Calculated properties

formula; symmetry; case; functional; remark; result
bare amorphous InGaZnO4; -; "surface O atom (bonded to H, Zn, In and Ga; donating an H bond to O; 1.9 Å below the adsorbate-free surface's top heavy atom) beside reacted H2O (split into OH (on Ga and In) and H (on O)), coverage 0.86 per nm²"; r²SCAN on r²SCAN+rVV10 geometries; "one small patch, and a learned potential made the glass; other products may be lower"; "Bader charge of O (ground state) -1.40 e; Bader charge of O (with the core hole, counting its charge) -0.90 e"
gaseous SiCl3(OAc); -; name: (acetato)trichlorosilane; ωB97M-V//ωB97X-D3(BJ); -; "O 2p share of the orbital emptied by vertical ionization 81 %; C 2p share of the orbital emptied by vertical ionization 9 %; Cl 3p share of the orbital emptied by vertical ionization 6 %; root-mean-square radius of the orbital emptied by vertical ionization 1.6 Å"
SiF₃N(CH₃)₂ adsorbate on the silicon-terminated (112) face of tetragonal-phase WSi₂; -; -; rev-vdW-DF2; -; "zero-point energy change on adsorption 0.04 eV; net Bader charge on the adsorbate -0.05 e; work function change on adsorption (one adsorbate per 1.24 nm²) -0.77 eV; highest harmonic wavenumber of the adsorbate 3031 cm-1"
GaN (P63mc) at a doping level of 1.2×10²¹ cm⁻³ (2.78% substitution of N by Se); -; neutral dopants in a periodic supercell, undoped r2SCAN lattice parameters, without SOC; LAK on r²SCAN geometries; not checked against measurements; "shift of the valence band edge on doping (aligned at the host's cores) -0.010 eV; spectral weight kept by the valence band edge 97 %; share of the valence band edge on Se 3.6 %; shift of the conduction band edge on doping (aligned at the host's cores) -0.030 eV; spectral weight kept by the conduction band edge 96 %; share of the conduction band edge on Se 0.7 %"
P-doped wurtzite Al₀.₆₇Sc₀.₃₃N (8.33% anion substitution); -; relaxed lattice parameters and positions (zero stress), one Al₃₂Sc₁₆P₄N₄₄ SQS, no configurational averaging; r²SCAN+rVV10; -; "static permittivity perpendicular to c (at fixed strain) 10.42; static permittivity along c (at fixed strain) 13.91"
gaseous BF2I; -; name: difluoroiodoborane; ωB97M-V without VV10//ωB97X-D3(BJ); -; dipole moment 0.45 D
h-BN-like GaN with 41.7% Gd substitution on the cation sublattice, layers constrained to be planar; -; relaxed lattice parameters and positions (zero stress), one Ga₂₈Gd₂₀N₄₈ SQS, no configurational averaging; HSE06 on r²SCAN+rVV10 geometries; "this method missed its lab check; 4f levels left out"; computed band gap (counting any defect levels) 2.10 eV
1,3-cyclohexadiene on the Mo(111) surface; -; chd: 1,3-cyclohexadiene; r²SCAN+rVV10//rev-vdW-DF2; the same calculation in rev-vdW-DF2 missed its lab check on binding energies; "harmonic free energy of adsorption at 10 Pa (200 °C) -1.52 eV; harmonic free energy of adsorption at 10 Pa (300 °C) -1.24 eV; harmonic free energy of adsorption at 10 Pa (400 °C) -0.96 eV"
amorphous 2:3:1 indium-gallium-zinc oxide; -; "Ga atom (bonded to 5 O; 2.85 Å from the defect) at an O vacancy holding one H (charge -1; as H on metal; the missing O was bonded to 1 In and 2 Ga; nearest metals Ga at 1.8 Å, Ga at 1.8 Å, In at 2.1 Å, Ga at 3.6 Å and Ga at 3.6 Å)"; r2SCAN; "such values missed their lab check; a learned potential made the glass; it may ionize in a larger cell; metals trap two of the electrons, and in HSE06 such forms are almost never as stable as charge +1"; "quadrupole coupling C_Q of ⁷¹Ga 8.7 MHz; field-gradient asymmetry η 0.28"
clean Si(001)-2×1; -; reaction SiHCl3(g) → SiCl3* + H* (dissociative adsorption) at the two atoms of one dimer (bare Ge and bare Ge), 2.36 nm² cell; transition-state theory on rev-vdW-DF2//r²SCAN+rVV10; r2SCAN+rVV10 missed its lab check on barriers; "log10 of the rate constant of crossing the barrier in s⁻¹ (from the adsorbed state, 800 °C) 9.0; log10 of the rate constant of crossing the barrier in s⁻¹ (from the adsorbed state, 1000 °C) 9.4"
gaseous HfMe2; -; -; PBE0-D3(BJ); -; "Hf-C distance (centre to ligand) 2.151 Å; intrinsic atomic orbital charge on the central Hf 0.75 e; Bader charge on the central Hf 1.16 e"
monoclinic HfO2; P21/c; Si on Hf's site next to Si on Hf's site, charge 0; r2SCAN; -; "Bader charge of O (one atom 3.1 Å from the defect's centre) -1.31 e; Bader charge of O (one atom 3.3 Å from the defect's centre) -1.32 e; Bader charge of O (one atom 3.5 Å from the defect's centre) -1.27 e; Bader charge of O (one atom 3.6 Å from the defect's centre) -1.41 e; Bader charge of O (mean over 2 atoms 3.7 Å from the defect's centre) -1.48 e; Bader charge of O (one atom 4.5 Å from the defect's centre) -1.29 e"
bixbyite In₂O₃; -; Oᵢ-Hᵢ complex, defect charge +1, C1 point symmetry; PBEsol at r²SCAN's lattice; -; "bond length H-O (the shortest at the defect, 80-site cell, one k-point) 1.066 Å; distance H···O (to the nearest acceptor that the defect's H faces, 80-site cell, one k-point) 1.388 Å; bond length O-H (the 2nd shortest at the defect, 80-site cell, one k-point) 1.388 Å"
noncentrosymmetric orthorhombic Pca2₁ polymorph of Hf₀.₅Zr₀.₅O₂; -; one Hf₁₆Zr₁₆O₆₄ quasi-random supercell as a single-domain (001) film, equibiaxial strain of +3%, Voigt axes set with 1 on the long axis and 3 on the polarization vector counted from the fluorite structure; r2SCAN; not checked against measurements; piezoelectric constant d33,f of a clamped film (along its normal) -8.03 pm/V
amorphous SiO2 with 4.1 OH per nm²; -; "reaction O-H* + Ru(dmbd)(CO)3 → O-Ru(CO)3(dmbd·H)* (Ru(dmbd)(CO)3 = tricarbonyl(2,3-dimethylbutadiene)ruthenium) at a full inhibitor layer of trimethoxy(propyl)silane (bound by Si(nPr)(OMe)3 + H* → SiC5H13O2* + CH4O; 2.8 per nm²), less one molecule per cell,, 1.45 nm² cell, gas at 10 Pa"; transition-state theory on rev-vdW-DF2//r²SCAN+rVV10; "not checked against measurements; an unconfirmed saddle; one patch of a glass that a learned potential made; the slab has a lower form; with estimated vibrations"; log10 of the rate constant of the reaction from the adsorbed state in s⁻¹ (250 °C) -9.6
breakdown of SiClCH₃ already adsorbed on iridium (111) into CH₃* and SiCl*; -; -; harmonic transition-state theory on rev-vdW-DF2; this method missed its lab check on barriers; "log10 of the forward rate constant in s⁻¹ (200 °C) 5.9; log10 of the forward rate constant in s⁻¹ (300 °C) 7.0; log10 of the forward rate constant in s⁻¹ (400 °C) 7.8; log10 of the backward rate constant in s⁻¹ (300 °C, per site at unit coverages) 6.3"